First-principles data

Task: estimate the SevenNet-0 (machine-learned potential) result for trigonal Lu3IrCo2 in P-3m1.
Answer: volume per atom 18.1 Å^3/atom

Task: estimate the DFT-PBEsol result for rhombohedral RbLi2LaCl6 in R-3.
Answer: volume per atom 30.0 Å^3/atom

Task: estimate the DFT (r2SCAN) result for cubic Cr7Si in Pm-3.
Answer: volume per atom 11.3 Å^3/atom

Q: What does DFT-PBEsol give for rhombohedral KOsBr6 in R-3m (at 1 GPa)?
A: The volume per atom is 31.9 Å^3/atom.